Computed values

1. In2AlN3 [P63mc], Ga substituting for Al, 1 in 8: PBEsol+D3 (remark: doubtful: it includes the strain energy of another functional's geometry) energy of substitution 1.54 eV
2. La4Sb3Bi [I4/mmm, no. 139], Te at the Sb position (Te_Sb) (site 2 of 2), substitution level 1/12: vdW-DF3-opt1 (remark: doubtful: it includes the strain energy of another functional's geometry) energy of substitution -1.10 eV
3. In4Ga3AlSb8 [Pm, no. 6], Zn at the Ga position (Zn_Ga) (site 1 of 3), substitution level 1/6: BEEF-vdW (remark: doubtful: it includes the strain energy of another functional's geometry) energy of substitution 0.29 eV
4. Ru3RhAl4 [P4/mmm], Zn substituting for Al (next to 4 Rh and 4 Ru), 1 in 16: TM (remark: doubtful: it includes the strain energy of another functional's geometry) energy of substitution 1.47 eV